Calculated properties

* Fr2AsOCl4F (#107): optB86b-vdW (remark: doubtful: it includes the strain energy of another functional's geometry) ΔH_mix relative to Fr2AsOF5 (I4mm) and Fr2AsOCl5 (I4mm) 9.717 meV per atom